Calculated properties

Within rev-vdW-DF2//r2SCAN+rVV10, Mo(CO)6 adsorbed on a full inhibitor layer of pivalic acid (bound by tBuCOOH + NH2* → C5H9O2* + NH3; 3.4 per nm²) on amorphous Si3N4 with 4.3 NH2 and 4.3 NH per nm² (1.16 nm² cell) (remark: not checked against measurements; one patch of a glass that a learned potential made; the slab has a lower form) is found to have a molecular adsorption energy (negative if bound) of -0.31 eV.
Bis(ethylcyclopentadienyl)ruthenium adsorbed on a full inhibitor layer of butylphosphonic acid (bound by BuPO3H2 + OH* → PC4H10O3* + H2O; 4.5 per nm²), less one molecule per cell, on hydroxylated m-ZrO$_{2}$(-111) with 4.5 bridging OH/nm² (1.33 nm² cell) was studied in r2SCAN+rVV10 (remark: not checked against measurements; the reference layer relaxed to a lower form), where its molecular adsorption energy (negative if bound) equals -0.97 eV.
(ethylcyclopentadienyl)(pyrrolyl)ruthenium adsorbed on a full inhibitor layer of butanethiol (bound by BuSH → C4H9S* + ½ H2; 5.7 per nm²) on clean Ru(0001) surface (1.57 nm² cell) was studied in optB88-vdW//r2SCAN+rVV10 (remark: not checked against measurements), where its molecular adsorption energy (negative if bound) equals -0.69 eV.
Bis(cyclopentadienyl)dimethylhafnium adsorbed on a full inhibitor layer of bis(dimethylamino)dimethylsilane (bound by SiMe2(NMe2)2 + H* → SiC4H12N* + C2H7N; 2.1 per nm²) on amorphous SiO2 with 4.1 OH per nm² (1.45 nm² cell) was studied in rev-vdW-DF2//r2SCAN+rVV10 (remark: not checked against measurements; one patch of a glass that a learned potential made; the slab has a lower form), where its molecular adsorption energy (negative if bound) equals -0.79 eV.